Calculated properties

Compound & Space group & System & Method & Remark & Result \\
\hline
single Zr atom on freestanding 1T-SnS2 monolayer with two S vacancies at nearest sites on opposite faces & - & - & HSE06+rVV10 on r2SCAN+rVV10 geometries & not checked against measurements; a trap on the path costs more to leave & ΔE‡ for passage through the sheet, relative to the landing site 1.97 eV \\
GaSb & F-43m & in shear on (110) along [1-10], other stresses relaxed & DFT (r2SCAN) & - & ε_⊥ (normal to the slip plane) at shear strain γ = 21% -2.2 %; ε_⊥ (normal to the slip plane) at shear strain γ = 24.5% -3.1 %; ε_⊥ (normal to the slip plane) at shear strain γ = 28% -4.1 %; ε_⊥ (normal to the slip plane) at shear strain γ = 31.5% -5.4 %; ε_⊥ (normal to the slip plane) at shear strain γ = 35% -6.8 %; ε_⊥ (normal to the slip plane) at shear strain γ = 38.5% -8.2 % \\
amorphous In-Zn oxide (In:Zn = 2:1) & - & O atom (bonded to 3 In and 1 Zn; 3.20 Å from the defect) at an O vacancy (charge 0; the missing O was bonded to 3 In; nearest metals In at 1.7 Å, In at 2.3 Å, In at 2.5 Å, In at 3.0 Å and In at 3.2 Å) & HSE06 on r2SCAN geometries & such values missed their lab check; a learned potential made the glass; the structure isn't a minimum in HSE06 & ¹⁷O quadrupole coupling C_Q (eQV_zz/h) -2.22 MHz \\
V_O near the SiO2/GaN interface on the polar faces of GaN & - & 1.1 Å into the amorphous SiO2 from interface 2, the N face, (000-1), of GaN against SiO2, total charge 0, reaction: Si-Si + HF → Si-F + H-Si & RPBE & one path at one site in one model; not checked against measurements & reaction energy (negative = exothermic) 0.51 eV \\
a-Al2O3/a-InGa3Zn2O8 stack & - & added S atom (bonded to 3 O at 1.50 to 1.60 Å; 0.3 Å into the amorphous InGa3Zn2O8 from the interface) at an O vacancy with added S (charge +6; 0.3 Å into the amorphous InGa3Zn2O8 from the interface) in a stack & HSE06 ΔSCF & atoms' shifts narrowly missed their lab check; one small model of the interface; includes a wider rearrangement of the stack; an unsure alignment; atoms move off their sites; the passivant doesn't stay bonded at the defect & S 2p3/2 photoelectron binding energy E_b (from the a-InGa3Zn2O8 valence-band top, scale anchored to one experimental line) 165.74 eV \\
added Ge atom in a-Ru72B28 & - & relaxed from the largest voids, mean over sites & DFT (r2SCAN) & not checked against measurements; a learned potential made the glass; some hops end in hardly any well & E_sol at the saddle point of the easiest hop, referenced to bulk Ge 2.08 eV \\
interstitial H near the interface of orthorhombic HfO2(100) on amorphous Al2O3 & - & 6.3 Å into the orthorhombic HfO2 from interface 2, bonded to 1 O at charge +1, bonded to 2 Hf at charge -1 & HISS & one site in one model; its depth differs with its charge; the same calculation in HSE06 missed its lab check & defect charge transition energy (+1/-1) above the valence band edge of orthorhombic HfO2 4.68 eV \\
single phosphorus atom on the (100) face of aluminum & - & - & transition-state theory on RPBE with r2SCAN+rVV10's prefactor & the same calculation in r2SCAN+rVV10 missed its lab check on barriers & rate constant k_hop(25 °C) per path, easiest direction 0.019 s⁻¹; rate constant k_hop(100 °C) per path, easiest direction 14 s⁻¹; rate constant k_hop(250 °C) per path, easiest direction 27000 s⁻¹; rate constant k_hop(400 °C) per path, easiest direction 1.7e+06 s⁻¹ \\
gas-phase dissociative ionization e⁻ + InCl2(iPr-amd) → InCl(iPr-amd) + Cl⁺ + 2 e⁻ & - & iPr-amd: N,N'-diisopropylacetamidinato & r2SCAN-D4//ωB97X-D3(BJ) & not checked against measurements & thermochemical reaction threshold ΔE(0 K) 17.04 eV \\
amorphous indium gallium oxide with an atomic In:Ga ratio of 3:1 & - & O atom (neighbours Ga at 1.87 Å (which has 4 O), Ga at 1.94 Å (3 O), In at 2.21 Å (6 O); 3.27 Å from the defect) at an O vacancy (charge 0; the missing O was bonded to 2 In and 2 Ga; nearest metals Ga at 1.5 Å, Ga at 1.7 Å, In at 2.5 Å, In at 2.7 Å and In at 3.6 Å), 1 eV broadening, energy scale calibrated to ZnO's measured peak & r2SCAN with a full core hole & such values missed their lab check; a learned potential made the glass & E_onset (O K-edge, σ = 0.25 Mb) 532.15 eV; E_centroid (O K-edge XAS, 528–548 eV) 538.55 eV; energy position of peak 1 of 4 in the O K-edge X-ray absorption near-edge structure 534.2 eV; energy of the 2nd of 4 maxima in the oxygen K-edge X-ray absorption spectrum 537.4 eV; energy of the 3rd of 4 peaks in the O K-edge XAS spectrum 540.4 eV; O K-edge XANES peak energy (peak 4 of 4) 545.0 eV \\
amorphous 1:1:4 indium-gallium-zinc oxide & - & Ga atom (bonded to 5 O; 3.84 Å from the defect) at an O vacancy (charge 0; the missing O was bonded to 4 Zn; nearest metals Zn at 1.6 Å, Zn at 1.7 Å, Zn at 1.8 Å, Zn at 1.8 Å and Ga at 3.5 Å) & HSE06 on r2SCAN geometries & such values missed their lab check; a learned potential made the glass & NQCC C_Q for Ga-71 -24.2 MHz \\
OH-terminated β-Ga2O3(010) with 5.8 terminal OH/nm² plus 5.8 bridging OH/nm² & - & reaction OH* + H2S → SH* + H2O (surface group's replacement), 1.37 nm² cell & transition-state theory on ωB97M-V//r2SCAN+rVV10 & not checked against measurements; the barrier may be largely the molecule's release from another site & lg(r/s⁻¹) per free surface site, gas → TS, 1 Torr, 100 °C 2.4; lg(r/s⁻¹) per free surface site, gas → TS, 1 Torr, 200 °C 2.3; lg(r/s⁻¹) per free surface site, gas → TS, 1 Torr, 300 °C 2.2; lg(r/s⁻¹) per free surface site, gas → TS, 1 Torr, 400 °C 2.2; log10 of the surface reaction rate constant in s⁻¹, starting from the adsorbed state, at 100 °C 7.1; log10 of the surface reaction rate constant in s⁻¹, starting from the adsorbed state, at 200 °C 8.3 \\
amorphous In-Ga-Zn oxide (In:Ga:Zn = 1:3:6) & - & O atom (bonded to 1 Ga and 2 Zn; 3.88 Å from the defect) at interstitial H (charge -1; as H on metal; nearest metals Zn at 1.6 Å, Zn at 1.8 Å, Ga at 2.5 Å, Zn at 3.1 Å and In at 3.2 Å) & DFT (r2SCAN) & such values missed their lab check; a learned potential made the glass; usually not the lowest form at this charge & ¹⁷O quadrupole coupling C_Q (eQV_zz/h) -4.51 MHz; EFG asymmetry parameter η 0.86 \\
Au on Si's site near the interface of pseudomorphic Si0.75Ge0.25 on Si(001) & - & 2.0 Å into the Si from interface 1, at a site bonded to 4 Si, Fermi level at the VBM of Si0.75Ge0.25, against fcc Au and Si & HISS & one site in one model; a hybrid's energy for a metal is a doubtful reference; not checked against measurements & formation energy of the defect with charge q = +2 2.51 eV; formation energy of the defect with charge q = +1 2.18 eV; formation energy of the defect with charge q = 0 2.27 eV; formation energy of the defect with charge q = -1 2.77 eV; formation energy of the defect with charge q = -2 3.85 eV \\
amorphous gallium zinc oxide with an atomic Ga:Zn ratio of 2:1 & - & Ga atom (bonded to 5 O; to 4 O without the defect; 3.68 Å from the defect) at an O vacancy with one H 3.6 Å away (charge -1; as H on metal; the missing O was bonded to 2 Ga and 1 Zn; the metals nearest to the vacant site are Ga at 1.5 Å, Ga at 1.6 Å, Zn at 2.1 Å, Ga at 3.2 Å and Ga at 3.2 Å) & LAK on r2SCAN geometries & such values missed their lab check; a learned potential made the glass; metals trap two of the electrons; includes a lasting rearrangement of the glass & NQCC C_Q for Ga-71 16.6 MHz \\
MgZn7Se8 & F-43m & Li_Zn center, an ordered alloy, on the 4b site with 4 Se neighbours at a mean 2.47 Å, with the pure elements as reservoirs & hybrid DFT (HSE06) & not checked against measurements & formation energy (E_F = E_g/2) -0.23 eV; preferred defect charge q with the electron chemical potential at mid-gap -1 e; formation energy at the VBM for charge state -1 1.02 eV \\
zinc-blende ZnS & F-43m & Pd_i center & hybrid DFT (HSE06) & a lower state may be missing; a further charge may be stable; this method missed its lab check & minimum stable charge state 0.00 e \\
O–H⁺ bonded proton at the (110)-plane 180° domain wall in Pca2₁ orthorhombic Hf0.5Zr0.5O2 & - & with the tetragonal pattern reversed and the polar layers in register, cations ordered in planes that alternate along c, charge +1, defect at (0.25, 0.75, 0.25) of the non-polar parent's cell, 3-fold O site, one defect per 74 Å² of wall & LDA on r2SCAN+rVV10 geometries & not checked against measurements; uncorrected for its images' field, which can attract the wall & binding energy of the defect to the domain wall, positive for attraction 0.153 eV; magnitude of ΔE between the domains on either side of the wall 0.000 eV \\
C adsorbed on Mo(111) & - & 1.9 C atoms/nm², most stable site & rev-vdW-DF2 & this method missed its lab check on pure metals & adsorption energy of carbon with respect to gaseous CH4 less 2 H2 (negative values are exothermic) 1.17 eV \\
Ti2N & P42/mnm & Cl_i center, most stable site, Cl takes a site of N and pushes that atom out, Cl next to 6 Ti, host N displaced off the lattice sites, Cl taken from Cl2 gas & DFT (r2SCAN) & not checked against measurements; the lowest interstitial has a host atom off its site, which may take a high barrier to reach; in the undisturbed crystal it would dissolve less, bind to vacancies more strongly and perhaps move faster & solution energy E_sol excluding zero-point energy 1.56 eV; ZPE-corrected solution energy 1.62 eV \\
gaseous MoCl4(NCMe) & - & name: (acetonitrile)tetrachloromolybdenum & G0W0@ωB97X-D3(BJ)//ωB97X-D3(BJ) & not checked against measurements & IE of occupied level 19, numbered from the top with degenerate levels merged 24.5 eV; IE of occupied level 20, numbered from the top with degenerate levels merged 26.3 eV; IE of occupied level 21, numbered from the top with degenerate levels merged 30.5 eV \\
heavily doped AlSb (F-43m) with 1.56% substitution of Sb by Te ([Te] = 2.7×10²⁰ cm⁻³) & - & periodic array of neutral dopants, at the undoped r2SCAN+rVV10 lattice, no spin-orbit coupling & TASK on r2SCAN geometries & not checked against measurements & rigid-band E_F − E_CBM of the pure host at equal electron concentration 0.115 eV; D(E_F) for rigid bands of the pure host at matched electron density 3.3e+21 per eV per cm³ \\
clean (001) facet of monoclinic WO3 & - & reaction H2O → OH* + H* (dissociative adsorption), 1.08 nm² cell & r2SCAN+rVV10 & - & ZPE shift of the forward reaction barrier, from the adsorbed state -0.10 eV; change in the transition-state energy on including ZPE, versus separated reactants 0.03 eV; zero-point energy correction to the adsorption energy before reaction 0.13 eV; zero-point energy correction to the reaction energy from the separated reactants to the product 0.11 eV \\
Ge(100)-(2×1), with one OH and one H on each dimer, and every OH on the same side of the row & - & band of the antisymmetric Si-C stretch of CH3 bonded to Si (mixed with the rock of CH3 bonded to Si; one mode per cell) at the reacting site after the step O-H* + SiMe3(NMe2) → O-SiMe3* + HNMe2, 1.3 nm² cell & r2SCAN+rVV10 & not checked against measurements; the product may have lower forms & out-of-plane IR intensity per cell 0.4 km/mol \\
SiC & P63mc & (11-20) surface, 4H polytype, 15.4 Å slab, relaxed in the 1×1 cell, cut between atomic planes 1.54 Å apart, with Si and C outermost on both sides, for the outermost C atom & DFT (r2SCAN) & - & outward displacement from the ideal bulk position 0.03 Å; in-plane displacement from the bulk position 0.04 Å; partial charge from Bader analysis -2.65 e; d_min(C-Si) 1.762 Å \\
gas-phase dissociation LaCp2(SiH3)⁻ → LaCp2 + SiH3⁻ & - & - & ωB97M-V//ωB97X-D3(BJ) & not checked against measurements & ΔE of dissociation at 0 K 1.93 eV \\
amorphous indium zinc oxide with an atomic In:Zn ratio of 1:2 & - & O atom (bonded to 1 In and 3 Zn; 3.40 Å from the defect) at an O vacancy with one H 2.6 Å away (charge -1; as H on metal; the missing O was bonded to 2 In and 1 Zn; the metals nearest to the vacant site are Zn at 1.7 Å, In at 1.7 Å, In at 1.9 Å, In at 3.2 Å and Zn at 3.7 Å) & HSE06 on r2SCAN geometries & such values missed their lab check; a learned potential made the glass; metals trap two of the electrons, and in HSE06 such forms are almost never as stable as charge +1; the sign means little, as η is near 1 & ¹⁷O quadrupole coupling C_Q (eQV_zz/h) 2.72 MHz \\
AlF3 + GeH2 → Al(GeH2F)F2 (insertion, gas phase) & - & - & ωB97X-D3(BJ) & a species has a lower isomer & Hirshfeld charge on Al in the product 0.65 e; Hirshfeld charge on Ge in the product 0.29 e \\
HfO2 on Si(001) & - & O atom (bonded to 2 Hf at 1.97 Å with an angle of 148°; 1.0 Å from the defect's centre; 2.6 Å into the amorphous HfO2 from the interface) at an O vacancy (charge +2; 2.7 Å into the amorphous HfO2 from the interface) in a stack & r2SCAN ΔSCF on HSE06 geometries & atoms' shifts narrowly missed their lab check; one small model of the interface; includes a wider rearrangement of the stack; atoms move off their sites & O 1s core-level shift (CLS) referenced to the same atom in the defect-free cell 0.50 eV \\
SiH3Cl on CoSi2(111), Si-terminated, precovered with acac (3.4 nm⁻²) & - & 1.49 nm² cell, acac: acetylacetonate & optB88-vdW//rev-vdW-DF2 & the same calculation in rev-vdW-DF2 missed its lab check on clean surfaces; the layer has a lower arrangement that the search missed & binding energy to the surface (negative if bound) -0.31 eV \\
Si2Cl6 on Ni/Si-terminated NiSi(111) in the presence of preadsorbed chlorine (5.2 × 10¹⁴ atoms/cm²) & - & 1.16 nm² cell & r2SCAN+rVV10//rev-vdW-DF2 & the same calculation in rev-vdW-DF2 missed its lab check on clean surfaces & binding energy to the surface (negative if bound) -0.51 eV; change in adsorption energy relative to the clean surface (positive = weaker binding) 0.07 eV \\
H/Si(111) & - & reaction GeCl2(g) + H* → GeHCl2* (insertion in a surface bond) at a surface Si atom, 1.15 nm² cell & r2SCAN+rVV10 & - & Ge-Si internuclear distance across the new bond in the optimized product structure 2.39 Å; Ge-H internuclear distance across the new bond in the optimized product structure 1.53 Å \\